the third transition state in the aqueous cleavage of the Ga-As bond of GaCl2(H2O)-AsH2 (a cluster model of GaAs) by HF (3 further explicit waters, etchant at 1 mol/L, a path on which the metal first binds the new group; at this point: Ga-As breaks) was studied in B3LYP-D4/C-PCM, where its Ga–As distance to the leaving group equals 3.108 angstrom and its magnitude of the imaginary vibrational frequency equals 62 cm-1.
Within B3LYP-D4/C-PCM, the second transition state for Ga–As bond breaking in GaAs etching by liquid water (cluster model Ga(OH)2(H2O)-AsH2) (1 further explicit water, in pure water, hydrolysis; at this point: Ga-O forms and Ga-As breaks) is found to have a Ga–As distance to the leaving group of 2.799 angstrom, a magnitude of the imaginary vibrational frequency of 74 cm-1, a forming Ga–O bond distance of 2.092 angstrom and an angle between the incoming and leaving groups at the reaction center of 78 °.
the first intermediate in the aqueous oxidation of the Ga-As bond of Ga(OH)2(H2O)-AsH2 (a cluster model of GaAs) by HO2⁻ (3 further explicit waters, etchant at 1 mol/L, multistep oxidation; at this point: with the bond whole and no new group other than water on the metal after the oxidant has split) was studied in B3LYP-D4/C-PCM, where its Ga–As distance to the leaving group equals 2.495 angstrom.